{"formula": "an O vacancy with added 2 Cl near the interface of amorphous SiO2 on amorphous InGaZnO4 (model 2)", "case": "0.5 Å into the amorphous InGaZnO4 from interface 1", "xc": "r²SCAN", "remark": "one site in one model; includes a wider rearrangement of the stack; not checked against measurements", "binding energy (positive if bound) relative to 2 free Cl atoms (charge 0 before and after) [eV]": 7.33}